Q: What does SOGGA give for VNbO<sub>5</sub> (Pmn2<sub>1</sub>, #31) (remark: doubtful: it includes the strain energy of another functional's geometry)?
A: The formation energy referenced to the Pmmn phases of V<sub>2</sub>O<sub>5</sub> and Nb<sub>2</sub>O<sub>5</sub> is 18.66 meV/atom.

Task: estimate the SOGGA result for V<sub>3</sub>NbO<sub>10</sub> (Pm, #6) (remark: doubtful: it includes the strain energy of another functional's geometry).
Answer: formation energy referenced to the Pmmn phases of V<sub>2</sub>O<sub>5</sub> and Nb<sub>2</sub>O<sub>5</sub> 15.92 meV/atom